First-principles data

LAK on r2SCAN geometries gives an O atom (bonded to 1 In and 2 Ga; to 2 In and 2 Ga without the defect; 2.54 Å from the defect) at an O vacancy (charge +2; the missing O was bonded to 1 In and 3 Ga; nearest metals In at 2.0 Å, Ga at 2.3 Å, Ga at 2.5 Å, Ga at 2.6 Å and Ga at 2.9 Å) in amorphous InGaO_x (In/Ga = 1/1) (remark: such values missed their lab check; a learned potential made the glass) a ¹⁷O NMR quadrupolar coupling parameter C_Q of -3.63 MHz.